Simulation summary

At the BEEF-vdW level, the ordered Cd0.5Zn0.5S (010) surface (Pmc21) (20.6 Å film) shows a calculated smallest direct gap of 1.738 eV.